Simulation summary

We ran HSE06 ΔSCF on r2SCAN geometries on an In atom (neighbours O at 2.14, 2.14, 2.17, 2.20 and 2.23 Å; nearest metal Zn at 3.13 Å; 2.63 Å from the defect) at interstitial H (charge +1; as a hydroxyl; nearest metals Ga at 2.3 Å, Ga at 2.4 Å, In at 2.6 Å, Ga at 3.0 Å and Ga at 3.0 Å) in amorphous InGaZnO4 (cooled at 3 K/ps) (remark: not checked against measurements; a learned potential made the glass; without the cell's charged background, about 0.2 eV higher per unit of positive charge) and found that its core-level In 3d binding-energy shift (relative to its element's mean in the defect-free film) is 0.61 eV.